Computed values

[r2SCAN] Y₃Rh₉Sn₃Si₂ [P6̄2m]: formation energy from the elements = -0.93 eV per atom
[r2SCAN] Mg₃HfZr [P6₃mc]: formation energy from the elements = 0.09 eV per atom
[r²SCAN+rVV10] K₃At₂Cl [P3̄m1]: formation energy from the elements = -1.73 eV per atom
[r2SCAN] Zr₄FeZn₃ [P4/mmm]: formation energy from the elements = -0.25 eV per atom
[r²SCAN+rVV10] C₇H₁₀N₂O₆ [C2/c]: formation energy from the elements = -0.63 eV per atom
[r2SCAN] CaNi₄C [P6/mmm]: formation energy from the elements = -0.11 eV per atom
[r2SCAN] NaCuSc2Se4 [Cmcm]: formation energy from the elements = -1.55 eV per atom
[r²SCAN+rVV10] LiBa₂LaTe₄ [P2/m]: formation energy from the elements = -1.80 eV per atom